DFT results

Compound; Case; Method; Remark; Mean nearest-neighbor distance of N [Å]; Displacement of N from the lattice site [Å]; Mean nearest-neighbor distance of the replaced atom in the undoped host [Å]
F-43m InP with [N_P] = 1.2×10²¹ cm⁻³ (6.25% of P sites); charge-neutral periodic doping, cell fixed to the undoped r2SCAN+rVV10 lattice, dopant site symmetry -43m; r²SCAN; not checked against measurements; 2.252; 0.00; 2.549